DFT results

When a Zr-on-Al substitution paired with a Hf-on-Al substitution in AlN (aluminum nitride) (charge +1, spin 1/2, about C1 symmetry, nucleus: Al with 4 N at 1.87 to 1.91 Å, 3.09 Å from the atom with the most spin) is calculated with PBEsol on HSE06 geometries (remark: the isotropic part lacks core polarization), the ²⁷Al isotropic hyperfine coupling constant is 2.39 MHz and the axial part b of the aluminum-27 hyperfine interaction (A∥ = A_iso + 2b) is 3.43 MHz.
When a F-on-O substitution paired with a Ca-on-Al substitution in sapphire (alumina) (charge +2, spin 1, about C1 symmetry, nucleus: Al with 6 O at 1.80 to 2.13 Å, 6.47 Å from the atom with the most spin) is calculated with DD-PBE0 on HSE06 geometries (remark: the isotropic part lacks core polarization), the ²⁷Al isotropic hyperfine coupling constant is -13.8 MHz and the axial part b of the aluminum-27 hyperfine interaction (A∥ = A_iso + 2b) is 0.35 MHz.